Computed values

| compound | space group | functional | ΔEf [eV atom⁻¹] |
|---|---|---|---|
| Mg2NiAu | Fm-3m, #225 | revTPSS | -0.3 |